Computed values

Ba2AuAl7 (P4mm, #99) / DFT-r2SCAN / unscreened free-carrier plasma energy ħω_p 3.85 eV / minimum unscreened ħω_p over polarizations 3.07 eV / first (lowest) plasmon energy 12.00 eV / −Re(ε)/Im(ε) at a wavelength of 633 nm 0.02 / α_s (opaque sample) 40 % / T_lum (film thickness 10 nm) 19 %
Ti2FeNi (Fm-3m, #225) / DFT-r2SCAN / unscreened free-carrier plasma energy ħω_p 4.61 eV / first (lowest) plasmon energy 8.67 eV / α_s (opaque sample) 44 % / T_lum (film thickness 10 nm) 21 % / interband ε_2 averaged over 800–2500 nm 23
Ca3Ag4Si2 (C2/m) / DFT-r2SCAN / unscreened free-carrier plasma energy ħω_p 3.37 eV / minimum unscreened ħω_p over polarizations 2.21 eV / first (lowest) plasmon energy 11.48 eV / −Re(ε)/Im(ε) at a wavelength of 633 nm 0.19 / α_s (opaque sample) 41 % / T_lum (film thickness 10 nm) 28 %
La3Ni4Si4 (Immm) / DFT-r2SCAN / unscreened free-carrier plasma energy ħω_p 3.28 eV / minimum unscreened ħω_p over polarizations 2.77 eV / first (lowest) plasmon energy 14.54 eV / α_s (opaque sample) 47 % / T_lum (film thickness 10 nm) 35 % / width of the photon-energy range with hyperbolic dispersion 0.00 eV
La8PdIn2 (Immm, #71) / DFT-r2SCAN / unscreened free-carrier plasma energy ħω_p 2.36 eV / minimum unscreened ħω_p over polarizations 2.10 eV / first (lowest) plasmon energy 10.40 eV / −Re(ε)/Im(ε) at a wavelength of 633 nm 0.36 / α_s (opaque sample) 36 % / T_lum (film thickness 10 nm) 23 %
Mg2NiIn3 (Cmcm, #63) / DFT-r2SCAN / unscreened free-carrier plasma energy ħω_p 4.27 eV / minimum unscreened ħω_p over polarizations 3.62 eV / first (lowest) plasmon energy 11.86 eV / −Re(ε)/Im(ε) at a wavelength of 633 nm 0.15 / α_s (opaque sample) 32 % / T_lum (film thickness 10 nm) 13 %
FeCo3 (P4/mmm, #123) / DFT-r2SCAN / unscreened free-carrier plasma energy ħω_p 7.11 eV / minimum unscreened ħω_p over polarizations 6.67 eV / first (lowest) plasmon energy 12.06 eV / −Re(ε)/Im(ε) at a wavelength of 633 nm 0.38 / α_s (opaque sample) 31 % / T_lum (film thickness 10 nm) 20 %
NbMo14Cr (P4/mmm, #123) / DFT-r2SCAN / unscreened free-carrier plasma energy ħω_p 7.39 eV / first (lowest) plasmon energy 11.17 eV / −Re(ε)/Im(ε) at a wavelength of 633 nm 0.01 / α_s (opaque sample) 34 % / T_lum (film thickness 10 nm) 12 % / width of the photon-energy range with hyperbolic dispersion 0.00 eV
Nb5Ir4Ga (P4/mmm) / DFT-r2SCAN / unscreened free-carrier plasma energy ħω_p 5.99 eV / minimum unscreened ħω_p over polarizations 4.92 eV / first (lowest) plasmon energy 13.72 eV / α_s (opaque sample) 39 % / T_lum (film thickness 10 nm) 13 % / width of the photon-energy range with hyperbolic dispersion 0.00 eV
Ni12GaB5 (Immm, #71) / DFT-r2SCAN / unscreened free-carrier plasma energy ħω_p 2.56 eV / minimum unscreened ħω_p over polarizations 2.32 eV / first (lowest) plasmon energy 18.99 eV / −Re(ε)/Im(ε) at a wavelength of 633 nm 0.29 / α_s (opaque sample) 36 % / T_lum (film thickness 10 nm) 22 %
MnFe4Ru (F-43m, #216) / DFT-r2SCAN / unscreened free-carrier plasma energy ħω_p 3.37 eV / α_s (opaque sample) 37 % / T_lum (film thickness 10 nm) 16 % / interband ε_2 averaged over 800–2500 nm 59
Ho5Rh3 (P6_3/mcm, #193) / DFT-r2SCAN / unscreened free-carrier plasma energy ħω_p 2.46 eV / minimum unscreened ħω_p over polarizations 2.23 eV / first (lowest) plasmon energy 11.30 eV / −Re(ε)/Im(ε) at a wavelength of 633 nm 0.05 / α_s (opaque sample) 42 % / T_lum (film thickness 10 nm) 25 %
BaSrAu2 (P4/mmm) / DFT-r2SCAN / unscreened free-carrier plasma energy ħω_p 4.89 eV / first (lowest) plasmon energy 9.35 eV / −Re(ε)/Im(ε) at a wavelength of 633 nm 0.56 / α_s (opaque sample) 43 % / T_lum (film thickness 10 nm) 60 % / width of the photon-energy range with hyperbolic dispersion 0.00 eV
PdPtZnIn (F-43m, #216) / DFT-r2SCAN / unscreened free-carrier plasma energy ħω_p 8.00 eV / first (lowest) plasmon energy 12.03 eV / −Re(ε)/Im(ε) at a wavelength of 633 nm 1.6 / α_s (opaque sample) 26 % / T_lum (film thickness 10 nm) 55 % / interband ε_2 averaged over 800–2500 nm 9.2
Rh3Te2 (Cmcm, #63) / DFT-r2SCAN / unscreened free-carrier plasma energy ħω_p 3.73 eV / minimum unscreened ħω_p over polarizations 3.04 eV / −Re(ε)/Im(ε) at a wavelength of 633 nm 0.03 / α_s (opaque sample) 41 % / T_lum (film thickness 10 nm) 24 % / interband ε_2 averaged over 800–2500 nm 34
Pd4Cu4Au (I4/mmm, #139) / DFT-r2SCAN / unscreened free-carrier plasma energy ħω_p 6.49 eV / minimum unscreened ħω_p over polarizations 6.27 eV / −Re(ε)/Im(ε) at a wavelength of 633 nm 0.67 / α_s (opaque sample) 31 % / T_lum (film thickness 10 nm) 29 % / width of the photon-energy range with hyperbolic dispersion 0.00 eV
RhIrZn4Si2 (P-6m2, #187) / DFT-r2SCAN / unscreened free-carrier plasma energy ħω_p 5.72 eV / minimum unscreened ħω_p over polarizations 2.45 eV / first (lowest) plasmon energy 17.99 eV / α_s (opaque sample) 49 % / T_lum (film thickness 10 nm) 38 % / width of the photon-energy range with hyperbolic dispersion 0.36 eV
Sr3Pt4Sn4 (I-43m, #217) / DFT-r2SCAN / unscreened free-carrier plasma energy ħω_p 3.23 eV / first (lowest) plasmon energy 10.60 eV / −Re(ε)/Im(ε) at a wavelength of 633 nm 0.56 / α_s (opaque sample) 39 % / T_lum (film thickness 10 nm) 34 % / interband ε_2 averaged over 800–2500 nm 40
Pt3In2Bi (Cmcm, #63) / DFT-r2SCAN / unscreened free-carrier plasma energy ħω_p 5.04 eV / minimum unscreened ħω_p over polarizations 4.60 eV / first (lowest) plasmon energy 12.12 eV / −Re(ε)/Im(ε) at a wavelength of 633 nm 0.50 / α_s (opaque sample) 34 % / T_lum (film thickness 10 nm) 30 %
La3Cu2Zn (Cmmm) / DFT-r2SCAN / unscreened free-carrier plasma energy ħω_p 4.39 eV / minimum unscreened ħω_p over polarizations 4.20 eV / first (lowest) plasmon energy 11.56 eV / −Re(ε)/Im(ε) at a wavelength of 633 nm 0.13 / α_s (opaque sample) 39 % / T_lum (film thickness 10 nm) 26 %
HfVPd6 (P4/mmm, #123) / DFT-r2SCAN / unscreened free-carrier plasma energy ħω_p 3.39 eV / minimum unscreened ħω_p over polarizations 3.18 eV / first (lowest) plasmon energy 8.97 eV / α_s (opaque sample) 43 % / T_lum (film thickness 10 nm) 10 % / width of the photon-energy range with hyperbolic dispersion 0.00 eV
MgNi2H3 (Cmce, #64) / DFT-r2SCAN / unscreened free-carrier plasma energy ħω_p 4.03 eV / minimum unscreened ħω_p over polarizations 3.37 eV / first (lowest) plasmon energy 18.88 eV / α_s (opaque sample) 60 % / T_lum (film thickness 10 nm) 54 % / width of the photon-energy range with hyperbolic dispersion 0.00 eV
HfRhIrGa (I-4m2, #119) / DFT-r2SCAN / unscreened free-carrier plasma energy ħω_p 5.26 eV / minimum unscreened ħω_p over polarizations 2.07 eV / first (lowest) plasmon energy 15.55 eV / α_s (opaque sample) 44 % / T_lum (film thickness 10 nm) 22 % / width of the photon-energy range with hyperbolic dispersion 1.36 eV
Pt7InGe2Bi2 (I4/mmm, #139) / DFT-r2SCAN / unscreened free-carrier plasma energy ħω_p 4.68 eV / minimum unscreened ħω_p over polarizations 3.17 eV / −Re(ε)/Im(ε) at a wavelength of 633 nm 0.10 / α_s (opaque sample) 34 % / T_lum (film thickness 10 nm) 18 % / width of the photon-energy range with hyperbolic dispersion 0.00 eV
Y3Ni6Ga2 (Im-3m) / DFT-r2SCAN / unscreened free-carrier plasma energy ħω_p 2.19 eV / first (lowest) plasmon energy 14.21 eV / −Re(ε)/Im(ε) at a wavelength of 633 nm 0.56 / α_s (opaque sample) 38 % / T_lum (film thickness 10 nm) 23 % / interband ε_2 averaged over 800–2500 nm 45
B1 gadolinium arsenide / r²SCAN+rVV10 / unscreened free-carrier plasma energy ħω_p 1.61 eV / first (lowest) plasmon energy 11.31 eV / α_s (opaque sample) 62 % / T_lum (film thickness 10 nm) 40 % / interband ε_2 averaged over 800–2500 nm 8.8
NiAuZn (Cm, #8) / DFT-r2SCAN / unscreened free-carrier plasma energy ħω_p 5.68 eV / minimum unscreened ħω_p over polarizations 4.12 eV / −Re(ε)/Im(ε) at a wavelength of 633 nm 0.21 / α_s (opaque sample) 37 % / T_lum (film thickness 10 nm) 25 % / width of the photon-energy range with hyperbolic dispersion 0.00 eV
AgPdPt2O6 (Cmmm, #65) / DFT-r2SCAN / unscreened free-carrier plasma energy ħω_p 1.91 eV / minimum unscreened ħω_p over polarizations 1.73 eV / first (lowest) plasmon energy 8.74 eV / threshold photon energy ħω_ib for interband absorption 0.41 eV / α_s (opaque sample) 68 % / T_lum (film thickness 10 nm) 41 %
PtAg6Au5 (Immm) / DFT-r2SCAN / unscreened free-carrier plasma energy ħω_p 7.11 eV / minimum unscreened ħω_p over polarizations 6.90 eV / −Re(ε)/Im(ε) at a wavelength of 633 nm 1.5 / α_s (opaque sample) 24 % / T_lum (film thickness 10 nm) 42 % / width of the photon-energy range with hyperbolic dispersion 0.00 eV
ErCuIn (P-62m) / DFT-r2SCAN / unscreened free-carrier plasma energy ħω_p 3.89 eV / minimum unscreened ħω_p over polarizations 2.55 eV / first (lowest) plasmon energy 13.48 eV / −Re(ε)/Im(ε) at a wavelength of 633 nm 0.10 / α_s (opaque sample) 42 % / T_lum (film thickness 10 nm) 25 %
Mg3Ru2 (P4_132, #213) / DFT-r2SCAN / unscreened free-carrier plasma energy ħω_p 2.11 eV / first (lowest) plasmon energy 13.22 eV / α_s (opaque sample) 43 % / T_lum (film thickness 10 nm) 15 % / interband ε_2 averaged over 800–2500 nm 35
Ca3PtIn3Sn2 (P-62m) / DFT-r2SCAN / unscreened free-carrier plasma energy ħω_p 3.24 eV / first (lowest) plasmon energy 12.22 eV / −Re(ε)/Im(ε) at a wavelength of 633 nm 0.03 / α_s (opaque sample) 44 % / T_lum (film thickness 10 nm) 19 % / width of the photon-energy range with hyperbolic dispersion 0.00 eV